Computed values

trigonal ordered In0.5Al0.5P (space group P3m1, no. 156) by rSCAN => mean atomic volume 23 Å3/atom
carobbiite (potassium fluoride), (001)-oriented surface, 10.6 Å thick by r2SCAN => E_vac − E_VBM 6.4 eV [measured: KF (Fm-3m): ionisation energy 10.44 eV (photoelectric threshold)]
rhombohedral GaAlNP (space group R3m, no. 160), V_P⁰ defect, 28 atoms/cell by PBEsol => highest spin magnetic moment among all atomic sites 0.079 μ_B
trigonal InGa2Sb2Bi(11-20) surface (space group P3m1, no. 156), 8.9 Å thick by PBEsol => specific surface energy 0.4 J/m²
monoclinic silver aluminum telluride (space group Pm, no. 6), Ni_Ag defect (site 2 of 4), on 1 of 8 sublattice sites by PBEsol => substitution energy E_sub -0.6 eV
cubic InCuAuCo (space group F-43m, no. 216) by PBE (remark: doubtful) => spin polarization around the Fermi energy -43.62 %, highest spin magnetic moment among all atomic sites 0.724 μ_B
Ge4SSe3, sheet by HSE06 => electron affinity 3.0 eV
rhombohedral MoSiC2(11-20) surface (space group R3m, no. 160), 9.3 Å thick by PBE => density of states within about 0.2 eV of the Fermi energy 0.465 states/eV per atom
orthorhombic Ti3ZrHf2C2N4 (space group Amm2, no. 38) by PBEsol (remark: doubtful: it includes the strain energy of another functional's geometry) => formation energy per atom -1.6 eV per atom
orthorhombic BiAlNiPd (space group Pmn2_1, no. 31) by PBE => mean atomic volume 18 Å3/atom
tetragonal Sc2PBrCl2 (space group P4/mmm, no. 123) by PET-MAD-S 1.6 (machine-learned potential) => G_H 40.45 GPa, polycrystalline Young's modulus (Hill) 100.6 GPa, c11 147.3 GPa, c12 27.30 GPa, c13 13.44 GPa, c33 188.0 GPa
tetragonal ZnBeO2(110) surface (space group I-42d, no. 122), 7.6 Å thick by SevenNet-0 (machine-learned potential) => specific surface energy 1.0 J/m²